Computed values

| compound | space group | theory | calculated band gap [eV] |
|---|---|---|---|
| TaC₁₀N₂H₁₀Cl₄ | C2/m | DFT-HSE06 | 1.41 |